Q: What does ωB97M-V/SMD//B3LYP-D4 give for rupture of the Si-O bond between Si(OH)3 and OAl(OH)3 in the monoanionic Al silicate cluster by the OH⁻ anion in water (1 M etchant, 3 more waters treated explicitly, associative channel) (remark: this method missed its lab check; continuum solvation is poor at so high a charge; the metal has fewer neighbors than in many solids, so may react far more easily than its film; the metal may hold too few waters; forms with a further bridge, which can be much lower, were left out)?
A: The zero-point part of the Gibbs energy barrier at 25 °C is 17.4 kJ/mol and the thermal enthalpy part of the Gibbs energy barrier at 25 °C is -9.1 kJ/mol.